Calculated properties

According to r2SCAN, CaBi₂O₄ (C2/m) has a ΔH_f of -1.9 eV/atom.
At the r²SCAN+rVV10 level, a neutral Mg vacancy (site 2 of 2) in Mg2AlBiO6 (R3) (40-atom cell) shows a net spin magnetization integrated over the cell of 2 μB and a largest atomic spin magnetic moment of 0.411 μB.